Calculated properties

Formula; Space group; Functional; Spin moment per Cu atom [Bohr magnetons]
CdCuO6Se2; P21/c, No. 14; HSEsol; 0.74